When the neutral Si vacancy (V_{Si}) (5-fold site) in LaIrSi₃ (space group I4mm, #107) (45-atom cell) is calculated with DFT (r2SCAN), the density of states within about 0.4 eV of the Fermi energy is 0.306 states/eV per atom.